[HSE06] Magnéli phase V9O17, biaxially strained by +1.5% in the (001) plane (remark: doubtful: the cells may differ in a second way, such as a distortion that only some of them made, so their differences needn't come from the stated change): theoretical band gap = 0.8 eV
[HSE12] Fe2Pt5Zn (space group I4/mmm), moments aligned ferromagnetically: theoretical band gap = 0.0 eV
[HSE06] copper(I) tetracyanoborate (CuBC4N4) (space group P-43m): theoretical band gap = 4.8 eV
[GW (G0W0 from HSE06)] Ga4AlP2As3 (space group Imm2): theoretical band gap = 2.1 eV
[r2SCAN] Li6PO5I (space group F-43m), +3% biaxial strain in the (001) plane: theoretical band gap = 5.9 eV
[DSH] C14H14B2N2O12Pt (space group P-1), at a pressure of 3 GPa: theoretical band gap = 4.8 eV
[B1WC] AgAuCdO2 (space group C2/c): theoretical band gap = 1.0 eV
[WC] La4Zn2Ga (space group R-3m): theoretical band gap = 0.0 eV